ωB97X-D3(BJ) gives gaseous Te(NMe2)⁻ (singlet, anion of: (dimethylamido)tellurium) a zero-point vibrational energy (ZPVE) of 2.213 eV. ωB97X-D3(BJ) predicts that gaseous Bi(NMe2)3 (name: tris(dimethylamido)bismuth) has a zero-point vibrational energy (ZPVE) of 6.697 eV. ωB97X-D3(BJ) gives gaseous Ni(CO)2(OH2)⁻ (doublet, in loosely held pieces, anion of: aquadicarbonylnickel) a zero-point vibrational energy (ZPVE) of 1.025 eV, a lowest harmonic vibrational frequency of 38 cm-1 and a max. harmonic vib. freq. of 3802 cm-1. ωB97X-D3(BJ) gives gaseous InMe(OMe)2⁻ (doublet, anion of: dimethoxo(methyl)indium) a zero-point vibrational energy (ZPVE) of 3.140 eV.